First-principles data

transition-state theory on rev-vdW-DF2//r2SCAN+rVV10 (no better than guessing on published processes) gives the initial uptake of dichlorobis(cyclopentadienyl)hafnium after the inhibitor bis(dimethylamino)dimethylsilane (100 Pa; a layer with a one-molecule gap in each cell wherever it stays) on bare tungsten(110) versus amorphous SiO2, OH coverage 4.1 nm⁻² (p_precursor = 10 Pa) (remark: this method missed its lab check on sticking probabilities; first steps on ideal surfaces, not a film's selectivity; one patch of a glass that a learned potential made; the reference surface relaxed to a lower form; the slab has a lower form; this approach missed its lab check on selectivity; uptake on SiO2 may be too high; uptake on W(110) may be too high) a base-10 logarithm of the uptake rate on W(110) relative to SiO2 at 150 °C of 12.2.
r2SCAN meta-GGA gives an unsupported 0.43-nm-thick nanosheet with (0001) faces, made of tantalum mononitride (TaN) (P-6m2) (3 atomic layers thick, Ta-terminated top and bottom, current in the [11-20] direction at 300 K) (remark: not checked against measurements; magnetic here, unlike the bulk, perhaps spuriously; functionals differ widely on its moments) a ballistic conductance per unit width of 6.90 G₀/nm, a ballistic Landauer conductance per cross-sectional area G/A of 1.23 ×10¹⁵ S/m², a per-area ballistic conductance ratio (G/A)/(G/A)_bulk of 34.5, a conductivity relative to bulk at the same constant relaxation time of 30.2 and a G↑/(G↑ + G↓) in the ballistic limit (↑ = majority spin) of 26 %.
B2GP-PLYP-D3(BJ)//ωB97X-D3(BJ) gives the Br⁻ + GaF⁺ ion-pair channel of gas-phase GaFBr under electron impact (remark: not checked against measurements) a 0 K thermochemical threshold energy of 8.63 eV.
HSE06 ΔSCF on r2SCAN geometries predicts that an O atom (of a hydroxyl; neighbours Ga at 1.88 Å (which has 4 O), Ga at 2.06 Å (6 O), In at 2.57 Å (6 O); H at 1.015 Å; 1.01 Å from the defect) at interstitial H (charge -1; as a hydroxyl; nearest metals Ga at 2.4 Å, Ga at 2.5 Å, Ga at 2.7 Å, In at 2.8 Å and Ga at 2.9 Å) in amorphous InGaZnO4 (a-InGaZnO4) (remark: a learned potential made the glass; it may ionize in a larger cell; metals trap two of the electrons, and in HSE06 such forms are almost never as stable as charge +1; without the cell's charged background, about 0.2 eV higher per unit of positive charge) has an oxygen 1s core-level binding energy minus its mean value in the film without defects of 1.31 eV.
r2SCAN+rVV10 gives Mg single atom on free-standing 1L h-BN with a four-atom vacancy cluster (one N plus three neighbours) whose 6 rim atoms are substituted by O (at the saddle point for penetration through the sheet) (remark: the saddle is unconfirmed) a sheet distortion energy (E_dist) of 0.06 eV.
ωB97M-V//ωB97X-D3(BJ) gives the gas-phase dissociation RuCpCl(CO)2⁺ → RuCl(CO)2 + Cp⁺ (remark: not checked against measurements) a 0 K dissociation energy of 3.89 eV.
transition-state theory on rev-vdW-DF2//r2SCAN+rVV10 predicts that the reaction APTES → C9H22NO3Si* + H* (by N-H scission, opening one of the surface's Si-N bonds; APTES = (3-aminopropyl)triethoxysilane) on non-crystalline Si3N4 with 4.3 surface NH2 and 4.3 surface NH per square nanometer (supercell area 1.16 nm², p_gas = 10 Pa) (remark: this method missed its lab check on sticking probabilities; crowded by its periodic images; its edge-sharing tetrahedra may be unusually reactive; one patch of a glass that a learned potential made; the slab has a lower form) has an E_a(from adsorbed state, 250 °C) in the Arrhenius rate law of 1.18 eV, a log10[k(250 °C)/s⁻¹] for the adsorbed precursor state reacting of 2.5, a log k_b (base 10, backward reaction, s⁻¹) at 250 °C of 3.2 and a base-10 logarithm of the per-site forward rate in s⁻¹ at 250 °C, assuming no reverse reaction of -3.1.
PBE0-D3(BJ) predicts that the gas-phase reaction Zr(NMe2)3(OtBu) → Zr(NMe2)2(OtBu) + NMe2 has an interatomic distance from zirconium to the nitrogen atom of the leaving ligand in the reactant of 2.047 Å, an overall Wiberg-Mayer bond order between the leaving ligand and the rest of the complex of 0.95, a relaxed force constant of the bond that breaks of 281 N/m, a QTAIM charge of the leaving ligand in the reactant of -0.59 e and an electronic dissociation energy with fragments kept at their geometries in the reactant of 389 kJ/mol.